Zr2Sn3S3Se7 (space group Cm, #8), 2D sheet, layer count 1 by rVV10 → density of states within about 0.2 eV of the Fermi level 0.192 states/eV per atom